{"formula": "CsRbIrCl4Br2", "sg": "#119", "xc": "MACE-MPA-0 (machine-learned potential)", "cell volume per atom [Å3/atom]": 33.3}
{"formula": "TiCr2Pt9", "sg": "#123", "xc": "optPBE-vdW", "average DOS within approximately ±0.4 eV of the Fermi level [states/eV per atom]": 0.898, "electron spin polarization in an energy window around E_F [%]": 50.17, "largest local spin magnetic moment μ_spin [μ_B]": 2.854}
{"formula": "NaGaW2O8", "sg": "#164", "xc": "r2SCAN+rVV10", "median optical excitation energy [eV]": 8.634}
{"formula": "Mn4FePtNi4", "sg": "#99", "xc": "HISS", "average DOS within approximately ±0.2 eV of the Fermi level [states/eV per atom]": 0.195, "electron spin polarization in an energy window around E_F [%]": 14.57, "largest local spin magnetic moment μ_spin [μ_B]": 4.179}
{"formula": "Fe2Co9Pd", "sg": "#156", "xc": "EAM (force field)", "incompressibility [GPa]": 168}
{"formula": "Ni4AgPdSn8", "sg": "#12", "case": "-3% biaxial strain in the (001) plane, other dimensions held", "xc": "HSE06", "theoretical E_g [eV]": 0.00}
{"formula": "CsVCl6", "sg": "#216", "xc": "GGA-PBEsol", "formation energy [eV per atom]": -1.34}
{"formula": "In5GaNAs5", "sg": "#8", "xc": "PET-OMat-S (machine-learned potential)", "Debye temperature Θ_D from the average sound velocity [K]": 246.4}
{"formula": "Al5Ga3N4As4", "sg": "#8", "xc": "r²SCAN", "average DOS within approximately ±0.4 eV of the Fermi level [states/eV per atom]": 0.110, "modulus of rigidity (Hill average) [GPa]": 45.92, "E_VRH [GPa]": 119.9, "polycrystalline Poisson's ratio ν (Hill average)": 0.305, "isotropic aggregate V_P [km/s]": 6.127, "S-wave velocity of the polycrystalline material [km/s]": 3.243}
{"formula": "Cu2VAlO4", "sg": "#164", "xc": "r²SCAN", "ρ_calc [g/cm³]": 5.367, "mean nearest-neighbour distance [Å]": 1.880, "lattice constant a [Å]": 2.886, "length of lattice vector c [Å]": 11.54, "mean distance d_avg of the 6 nearest atoms from the V site [Å]": 1.998}
{"formula": "Ti2MoAl3", "sg": "Cmmm", "xc": "PET-OMat-S (machine-learned potential)", "cell volume per atom [Å3/atom]": 15.8}
{"formula": "Te2O3F2", "sg": "P-1", "case": "+3.6% uniaxial strain along [100]", "xc": "HSE06+BSE", "median optical excitation energy [eV]": 6.723}